Calculated properties

With vdW-DF3-opt2, we obtain for HfTiTe4 [Imma] a density of electronic states g(E) within roughly 0.4 eV on either side of the Fermi level of 0.434 states/eV per atom.